r2SCAN gives the AlAs(601) surface (space group Pbam) a specific surface energy of 0.73 J m-2. r2SCAN+rVV10 predicts that the NaSnBr3(01-12) surface (space group R3c) (alternative slab cut) has a specific surface energy of 0.25 J m-2.